clean m-HfO$_2$(001), surface O atom (bonded to 2 Hf; level with the adsorbate-free surface's top heavy atom) beside intact adsorbed B2H6, adsorbed at an areal density of 0.95/nm² by r2SCAN ΔSCF on r2SCAN+rVV10 geometries (remark: its lab check passed, but had no case like this; the surface is metastable, as it has a lower form; at best metastable, as a reacted form is lower; a bond of the surface opens) -> core-level O 1s binding energy (from the vacuum level of the adsorbate-free surface, calibrated to one measured line) 535.04 eV, core-level O 1s binding-energy shift (relative to the substrate's own line) -1.00 eV, initial-state part of the O 1s shift (relative to the substrate's own line) -1.01 eV, final-state (screening) part of the O 1s shift (relative to the substrate's own line) 0.01 eV
(101)-oriented α-cristobalite SiO$_2$ with a single-silanol surface concentration of 4.9 × 10¹⁴ cm⁻², O atom (in C2H5OSb; bonded to C and Sb) of the adsorbed product of the step O-Sb(OEt)2* + H → O-Sb(OEt)* + EtOH (earlier: Sb(OEt)3 binds at O-H and loses OEt as EtOH), adsorbed at an areal density of 0.61/nm² by PBEsol ΔSCF on r2SCAN+rVV10 geometries (remark: its lab check passed, but had no case like this; the product may have lower forms; less sure, as electrons probably drifted into a level that the hole pulls down) -> core-level O 1s binding energy (from the vacuum level of the adsorbate-free surface, calibrated to one measured line) 536.91 eV, core-level O 1s binding-energy shift (relative to the substrate's own line) -1.03 eV